Computed values

EV93 gives the (11-20) surface of TlCrOsO6 (space group P312) (10.2 Å film) a maximum atom-resolved spin moment of 2.089 μB.

hybrid DFT (HSE06) predicts that AgMnSnSe4 (space group Imma) has a maximum atom-resolved spin moment of 3.931 μB.